Formula & Space group & Case & Method & Result \\
\hline
Ca3S5Zn2 & Pnma & - & r2SCAN & E_form -1.82 eV per atom \\
B10BeC2Si2 & C2 & - & a learned potential, on a structure that the potential relaxed and DFT didn't & mean atomic volume of the structure optimised with a machine-learned potential and not with DFT 8.53 Å³ per atom; MLIP formation energy (MLIP-relaxed structure, no DFT relaxation) -0.005 eV per atom; ML-potential decomposition energy (negative if stable, structure relaxed by the potential and not by DFT) 176 meV per atom \\
Ge2Se4Ta & P1 & - & r²SCAN+rVV10 & E_form -0.46 eV per atom \\
Fe7Ge & C2/m & - & r²SCAN+rVV10 & calculated density 8.17 g/cm^3; energy relative to competing phases -5 meV per atom; E_coh per atom 4.89 eV per atom; N(EF) 0.40 per eV per atom \\
Al3LuO6 & P63/m & - & r2SCAN & calculated density 6.07 g/cm^3; energy relative to competing phases 124 meV per atom; E_coh per atom 6.56 eV per atom \\
HfTaFe4 & F-43m & - & r2SCAN & volume per atom 13.9 Å³ per atom \\
Sb2Se7Si & P1 & - & r²SCAN+rVV10 & net magnetization 0.00 Bohr magnetons per atom \\
Al2HfTe5 & P21/m & - & r²SCAN+rVV10 & net magnetization 0.00 Bohr magnetons per atom \\
Cu3O3Sc & Pccm & - & r2SCAN & calculated density 4.96 g/cm^3; energy relative to competing phases 94 meV per atom; E_coh per atom 5.08 eV per atom \\
AsFeNa & P4/nmm & - & r2SCAN & volume per atom 18.9 Å³ per atom \\
Pd2S & Immm & - & r²SCAN+rVV10 & calculated density 8.72 g/cm^3; energy relative to competing phases 280 meV per atom; E_coh per atom 4.05 eV per atom; N(EF) 0.47 per eV per atom \\
F2Pd5Si2 & P-1 & - & r2SCAN & net magnetization 0.00 Bohr magnetons per atom \\
Na4PdPtTe4 & Pmc21 & - & r²SCAN+rVV10 & volume per atom 26.8 Å³ per atom \\
ordered Zr0.5Ti0.5MnGe & Amm2 & - & r2SCAN & E_form -0.63 eV per atom \\
NTa2Zn4 & P3 & - & r2SCAN & E_form -0.37 eV per atom \\
BC2FMg4N6 & P21/m & - & r²SCAN+rVV10 & E_form -1.17 eV per atom \\
Cu6FeO8Sb & C2/m & - & r²SCAN+U & E_form -0.98 eV per atom \\
Li2Ag2MgBeSi2S8 & P1 & - & r²SCANh & E_form -1.02 eV per atom \\
Al3MnN4 & Cm & - & r2SCAN & E_form -1.25 eV per atom \\
CdInNaSb2 & P2/m & - & r²SCAN+rVV10 & E_form -0.30 eV per atom \\
TiMn2GaC2 & P63/mmc & - & r2SCAN & G 116 GPa; E-modulus 283 GPa \\
MnNb2S6Ta & P-3m1 & - & r²SCAN+rVV10 & volume per atom 19.1 Å³ per atom \\
Cu2PdRh & Fm-3m & - & r2SCAN & largest site-resolved magnetic moment 0.80 μ_B; saturation magnetisation μ_0M_s 0.28 T; magnitude of the spin polarization at the Fermi level 81 %; energy of the lowest non-ferromagnetic order relative to the ferromagnetic state 68 meV per magnetic atom \\
Nb2Se5Zn2 & P-3m1 & nonmagnetic calculation & r²SCAN+rVV10 & calculated density 6.23 g/cm^3; E_coh per atom 4.11 eV per atom; N(EF) 0.456 per eV per atom \\
Ag3Y & Pmmn & nonmagnetic calculation & r2SCAN & calculated density 8.53 g/cm^3; E_coh per atom 3.43 eV per atom; N(EF) 0.406 per eV per atom \\
CuGa2Si2 & P2/c & - & r2SCAN & volume per atom 17.6 Å³ per atom \\
MgMn2MoO6 & Ibca & - & r²SCAN+U & E_form -2.23 eV per atom \\
ordered CoPdSn0.25Ge0.75 & Amm2 & double counting: fixed, bands: pbesol, kelvin: 600 & PBEsol+DMFT at 600 K with a fixed double counting & minimum of the magnetic-ion character at the VBM and at the CBM (DMFT, 0 if gapless or if the gap is set by a wide band) 0.00 % \\
MoTi3 & Immm & - & PBEsol & net magnetization 0.00 Bohr magnetons per atom \\
InSnTe & R-3m & - & optB86b-vdW & net magnetization 0.00 Bohr magnetons per atom \\
AlFe3Ga & R-3m & - & r2SCAN & spin-spiral energy gain over the lowest collinear state 0.0 meV per magnetic atom; departure from collinearity between the closest mutually rotated neighbouring moments in the spiral 0.00 °; spin rotation per unit length along the spiral propagation direction 0 ° per nm \\
half-Heusler NiSnZr & - & - & r2SCAN & net magnetization 0.00 Bohr magnetons per atom \\